Calculations on YNi2Si2 (space group I4/mmm) (start: r²SCAN) with G0W0 from r2SCAN yield a Fermi-level renormalisation factor Z from single-shot GW on r²SCAN of 0.66, a G0W0 band narrowing at the Fermi level (r2SCAN starting point) of 12 % and a G0W0 occupied bandwidth (r2SCAN starting point) of 6.25 eV.
Calculations on Pb4Sb3 (space group No. 166) (start: r²SCAN) with G0W0 from r2SCAN yield a Fermi-level renormalisation factor Z from single-shot GW on r²SCAN of 0.74, a G0W0 band narrowing at the Fermi level (r2SCAN starting point) of 0.00 % and a G0W0 occupied bandwidth (r2SCAN starting point) of 11.68 eV.
Calculations on ZrMoN (space group P4/nmm) (start: r²SCAN) with G0W0 from r2SCAN yield a Fermi-level renormalisation factor Z from single-shot GW on r²SCAN of 0.72, a G0W0 band narrowing at the Fermi level (r2SCAN starting point) of 1 % and a G0W0 occupied bandwidth (r2SCAN starting point) of 7.16 eV.
With G0W0 from r2SCAN, we obtain for Zr6ScN8 (space group No. 225) (start: r²SCAN) a Fermi-level renormalisation factor Z from single-shot GW on r²SCAN of 0.73, a G0W0 band narrowing at the Fermi level (r2SCAN starting point) of -5 % and a G0W0 occupied bandwidth (r2SCAN starting point) of 7.28 eV.
Calculations on LaFe2Si2 (space group I4/mmm) (start: r²SCAN) with G0W0 from r2SCAN yield a Fermi-level renormalisation factor Z from single-shot GW on r²SCAN of 0.61, a G0W0 band narrowing at the Fermi level (r2SCAN starting point) of 17 % and a G0W0 occupied bandwidth (r2SCAN starting point) of 5.60 eV.